1. amorphous InGaZnO4, O atom (bonded to 1 In and 2 Ga at 1.84 to 2.12 Å), defect-free, quenched sample 3: r2SCAN with semicore states (remark: such values missed their lab check; a learned potential made the glass) quadrupole coupling C_Q of ¹⁷O 5.45 MHz
2. silanol-terminated SiO<sub>2</sub>(101) in the α-cristobalite structure, α<sub>OH</sub> = 4.9 OH/nm² (single silanols only), reaction O-SiH2(NEt2)* + NH3 → O-SiH2(NH2)* + HNEt2 (co-reactant's ligand exchange; following O-H* + SiH2(NEt2)2 → O-SiH2(NEt2)* + HNEt2; the grafted Si is bonded to one O of the surface), 1.63 nm² surface cell: r2SCAN+rVV10 (remark: this method missed its lab check on barriers; a higher saddle may lie on the way; the saddle covers only part of the step) activation barrier (from the adsorbed state) 0.60 eV, transition-state energy (relative to the separated reactants) 0.03 eV, reverse barrier (from the adsorbed products) 0.43 eV, overall barrier (largest rise from any state to a later one, desorption included) 0.67 eV
3. otherwise H-covered Si0.75Ge0.25(001)-2×1, strained to the lattice of Si (−1.0%), reaction Si2H6(g) → SiH3* + SiH3* (dissociative adsorption; SiH3 goes to the Si atom and SiH3 to the Ge atom) at the two atoms of one dimer (bare Si and bare Ge), 2.36 nm² cell: transition-state theory on HSE06-D3(BJ)//r2SCAN+rVV10 (remark: r2SCAN+rVV10 missed its lab check on barriers; one random arrangement of the alloy) log10 of the rate constant of crossing the barrier in s⁻¹ (from the adsorbed state, 800 °C) 9.5, log10 of the rate constant of crossing the barrier in s⁻¹ (from the adsorbed state, 1000 °C) 10.0
4. (110) surface of molybdenum carrying 3.6 F per nm² on the terrace, etch step *MoOF2 + *F → MoOF3(g) (the Mo is an adatom, and takes F from the terrace), 1.12 nm² surface cell: r2SCAN+rVV10 (remark: not checked against measurements; the open-shell product is less sure) reaction energy (to the separated products) 4.76 eV, desorption energy of the gaseous product (from its lowest adsorbed form found) 4.54 eV
5. (0001)-oriented AlN with NH<sub>2</sub> (θ = 0.75) and NH<sub>3</sub> (θ = 0.25) preadsorbed on separate top Al atoms, plus HF adsorbed at an areal density of 8.0 × 10¹⁴ cm⁻², reaction HF(g) → HF(surface, split or whole), 1.00 nm² surface cell: HSE06//r2SCAN+rVV10 (remark: not checked against measurements; the polar slab has an unscreened field) mean reaction energy (from zero up to this coverage) -1.68 eV, mean reaction energy (from 6.0 per nm² up to this coverage) -1.65 eV
6. InP (F-43m) with Mg on 3.7% of the In sites (7.3×10²⁰ cm⁻³), periodic array of neutral dopants, at the undoped r2SCAN+rVV10 lattice, no spin-orbit coupling: r2SCAN (remark: the same calculation in HSE06 missed its lab check) calculated change in the band gap on doping (between the host-like band edges) 0.047 eV
7. wurtzite GaN with Zn on 8.33% of the cation sites and Zr on 8.33% of the cation sites, (0001) film at 0% biaxial strain, one quasi-random Ga40Zn4Zr4N48 cell, single domain: r2SCAN (remark: not checked against measurements) elastic constant C11 324 GPa, elastic constant C12 134 GPa, elastic constant C13 104 GPa, elastic constant C33 331 GPa, elastic constant C44 85 GPa
8. adlayer of Cp on Si-terminated C54-TiSi2(111), surface cell area 1.36 nm²: rev-vdW-DF2 (remark: not checked against measurements) mean formation energy per adsorbate (1.5 per nm², against CH4(g) and H2(g)) 5.46 eV, mean formation energy per adsorbate (2.2 per nm², against CH4(g) and H2(g)) 5.54 eV, mean formation energy per adsorbate (2.9 per nm², against CH4(g) and H2(g)) 5.58 eV, mean formation energy per adsorbate (3.7 per nm², against CH4(g) and H2(g)) 5.66 eV, mean formation energy per adsorbate (4.4 per nm², against CH4(g) and H2(g)) 5.78 eV
9. SbBr<sub>3</sub> as a crystalline solid, molecular crystal, space group Pnma: PBE0-D4//rev-vdW-DF2 (remark: the same calculation in rev-vdW-DF2 missed its lab check on differences between like compounds; melting and decomposition are ignored; the crystal's bond lengths may be wrong, to judge by measurements) log10 of the vapor pressure in Pa (25 °C) 0.0, log10 of the vapor pressure in Pa (75 °C) 2.0, log10 of the vapor pressure in Pa (125 °C) 3.5, sublimation temperature at a vapor pressure of 1 Torr 351 K
10. Cu<sub>2</sub>O(100) with 5.6 bridging OH per 100 Å² (model for the native oxide on copper), reaction Ru(PhEt)(Et-chd) → C16H21Ru* + H* (by C-H scission; Ru(PhEt)(Et-chd) = (1-ethyl-1,4-cyclohexadiene)(ethylbenzene)ruthenium), 1.43 nm² supercell, gas pressure 10 Pa: transition-state theory on r2SCAN+rVV10 (remark: this method missed its lab check on sticking probabilities; a lower path may exist; crowded by its periodic images; with estimated vibrations) log10 of the prefactor of the reaction from the adsorbed state in s⁻¹ (250 °C) 12.2, log10 of the rate constant of the reaction from the adsorbed state in s⁻¹ (250 °C) -1.2
11. corundum (Al<sub>2</sub>O<sub>3</sub>), oxygen divacancy, charge -1, spin 1/2, about Ci symmetry, nucleus: Al with 5 O at 1.88 to 2.01 Å, 2.82 Å from the atom with the most spin, mean of 2 alike: PBEsol on HSE06 geometries quadrupole coupling eQVzz/h of ²⁷Al -4.95 MHz, net spin on the atom (in its Voronoi cell) 0.138 electrons
12. the aqueous oxidation of the Si-Si bond of SiHF2-SiH3 (a cluster model of silicon) by HO2⁻, 3 further explicit waters, etchant at 1 mol/L, multistep oxidation: r2SCAN-D4/SMD//B3LYP-D4 (remark: this method missed its lab check; another path, with a much lower barrier, may be taken instead) Gibbs energy barrier at 25 °C (largest rise from the reactants or any minimum reached first) 22.2 kJ/mol, log10 of the Eyring rate per bond in s⁻¹ (25 °C, 1 mol/L of etchant) 8.9
13. 4H-SiC in P6<sub>3</sub>mc, pair made of an interstitial N atom and interstitial C, 4H polytype, +1 charge state, Si site with 4 C neighbors at 1.89–1.90 Å and C site with 4 Si neighbors at 1.88–1.90 Å: r2SCAN (remark: such values missed their lab check) initial-state C 1s binding-energy shift from the perfect crystal (mean over 2 atoms 3.5 Å from the defect's centre) 0.32 eV, initial-state C 1s binding-energy shift from the perfect crystal (mean over 2 atoms 3.9 Å from the defect's centre) 0.55 eV
14. gas-phase reaction Cu(triaz) → Cu + triaz, triaz: 1,3-diisopropyltriazenido: a collision-limit estimate on PBE0-D3(BJ) (remark: not checked against measurements) log10 of an upper bound on the high-pressure rate constant in s⁻¹ (200 °C) -9.6, log10 of an upper bound on the high-pressure rate constant in s⁻¹ (300 °C) -4.9, log10 of an upper bound on the high-pressure rate constant in s⁻¹ (400 °C) -1.6
15. ligand-exchange equilibrium [Ru(H<sub>2</sub>O)<sub>6</sub>]³⁺ + C<sub>4</sub>H<sub>4</sub>O<sub>4</sub>²⁻ ⇄ [Ru(C<sub>4</sub>H<sub>5</sub>O<sub>4</sub>)(OH)(H<sub>2</sub>O)<sub>4</sub>]⁺ + H<sub>2</sub>O in aqueous medium, ligand, in any protonation state: succinate: ωB97M-V/SMD//B3LYP-D4 with no outer waters (remark: this method missed its lab check; the method's mean absolute error on like measurements is 8.1 log units) log10 of the binding constant at 25 °C 26.8, standard Gibbs energy of reaction at 25 °C -153.0 kJ/mol
16. ZnO in P6<sub>3</sub>mc, Frank–Shockley partial dislocation, (0001) stacking fault bounded by 1/6⟨2-203⟩ partials running along ⟨11-20⟩, minimum-energy core found, arrayed dipoles with a core-to-core spacing of 13 Å: r2SCAN (remark: not checked against measurements) shortest Zn-O bond (at the Zn core) 1.87 Å, longest Zn-O bond (at the Zn core) 2.17 Å, Zn-Zn bond length (at the Zn core) 2.85 Å